compound, system, functional, remark, most stable charge state over the full Si bandgap [e]
O interstitial close to the Si(110)/SiO2 interface, "0.3 Å into the Si from interface 1, bonded to 3 Si at charge +2, bonded to 2 Si at charge 0", HSE, one site in one model; shallow levels aren't counted, 0.00
H interstitial close to the Si(001)/Si4O5N2 interface, "0.1 Å into the Si from interface 1, bonded to 1 N at charge +1, bonded to 1 Si at charge -1", r²SCAN, one site in one model; shallow levels aren't counted, 1
"dangling bond on a Si atom back-bonded to three Si atoms, with F added, near the interface between HfO2 and Si(001)", "0.6 Å into the Si from interface 1, the upper (001) face of Si against HfO2", r²SCAN, one site in one model; shallow levels aren't counted; a lower structure may be missing, 0.00